DFT results

ice VIII (H₂O), +1% biaxial strain in the (001) plane, other dimensions held by PBE+D3(BJ) → strain energy -0.127 meV/atom, mean in-plane stress σ∥ (positive = tensile) 0.594 GPa